Simulation summary

An In atom (bonded to 5 O and 1 H; to 6 O without the defect; 2.23 Å from the defect) at an O vacancy holding one H (charge +1; as H on metal; the missing O was bonded to 3 In and 1 Ga; nearest metals In at 2.0 Å, In at 2.2 Å, In at 2.3 Å, Ga at 2.9 Å and In at 3.7 Å) in amorphous In-Ga oxide (In:Ga = 3:1) was studied in LAK on r2SCAN geometries (remark: such values missed their lab check, which had only other elements; a learned potential made the glass), where its C_Q (e²qQ/h) of ¹¹⁵In equals -122 MHz.
An In atom (bonded to 5 O; 2.66 Å from the defect) at interstitial H (charge +1; as a hydroxyl; nearest metals Ga at 2.4 Å, In at 2.6 Å, In at 2.7 Å, In at 2.8 Å and In at 3.1 Å) in amorphous In-Ga-Zn oxide (In:Ga:Zn = 2:1:3) was studied in LAK on r2SCAN geometries (remark: such values missed their lab check, which had only other elements; a learned potential made the glass), where its C_Q (e²qQ/h) of ¹¹⁵In equals 141 MHz.
Within r2SCAN with semicore states, an In atom (bonded to 6 O at 2.09 to 2.19 Å) in melt-quenched amorphous InGaZnO4 (quench rate 270 K/ps) (sample 7, generated by quenching, no defect introduced) (remark: such values missed their lab check, which had only other elements; a learned potential made the glass; the sign means little, as η is near 1) is found to have a C_Q (e²qQ/h) of ¹¹⁵In of 151 MHz.
An In atom (bonded to 5 O and 1 H; to 6 O without the defect; 1.90 Å from the defect) at interstitial H (charge -1; as H on metal; nearest metals Ga at 1.7 Å, In at 1.9 Å, Zn at 2.2 Å, Ga at 3.0 Å and In at 3.4 Å) in amorphous 3:1:2 indium-gallium-zinc oxide was studied in HSE06 on r2SCAN geometries (remark: such values missed their lab check, which had only other elements; a learned potential made the glass; the structure isn't a minimum in HSE06; usually not the lowest form at this charge), where its C_Q (e²qQ/h) of ¹¹⁵In equals 164 MHz.
Within HSE06 on r2SCAN geometries, an In atom (bonded to 6 O at 2.14 to 2.39 Å) in amorphous InZnO_x (In/Zn = 5/1) (sample 2, generated by quenching, no defect introduced) (remark: such values missed their lab check, which had only other elements; a learned potential made the glass; the sign means little, as η is near 1) is found to have a C_Q (e²qQ/h) of ¹¹⁵In of -124 MHz.
An In atom (bonded to 6 O at 2.05 to 2.63 Å) in amorphous 4:1:1 indium-gallium-zinc oxide (sample 2, generated by quenching, no defect introduced) was studied in LAK on r2SCAN geometries (remark: such values missed their lab check, which had only other elements; a learned potential made the glass), where its C_Q (e²qQ/h) of ¹¹⁵In equals 366 MHz.
Within r2SCAN, an In atom (bonded to 5 O; 3.94 Å from the defect) at an O vacancy (charge +2; the missing O was bonded to 1 In and 3 Zn; nearest metals Zn at 2.0 Å, Zn at 2.0 Å, Zn at 2.3 Å, In at 2.7 Å and In at 3.3 Å) in amorphous InZnO_x (In/Zn = 2/1) (remark: such values missed their lab check, which had only other elements; a learned potential made the glass) is found to have a C_Q (e²qQ/h) of ¹¹⁵In of -269 MHz and a η (EFG) of 0.41.
Within LAK on r2SCAN geometries, an In atom (neighbours O at 2.13, 2.13, 2.24, 2.30 and 2.37 Å; H at 1.88 Å; nearest metal In at 3.15 Å; 1.88 Å from the defect) at an O vacancy holding one H (charge +1; as H on metal; the missing O was bonded to 2 In and 1 Ga; nearest metals In at 1.8 Å, In at 2.0 Å, Ga at 2.8 Å, In at 3.6 Å and Ga at 3.7 Å) in amorphous In-Ga oxide (In:Ga = 1:1) (remark: such values missed their lab check, which had only other elements; a learned potential made the glass; includes a lasting rearrangement of the glass; the sign means little, as η is near 1) is found to have a C_Q (e²qQ/h) of ¹¹⁵In of 219 MHz and a η (EFG) of 0.97.